{"compound": "Eu2HfZrO6", "space_group": "#225", "method": "DFT (PBE)", "density [g/cm³]": 7.75, "energy above competing phases [meV/atom]": 76, "cohesive energy [eV/atom]": 6.72}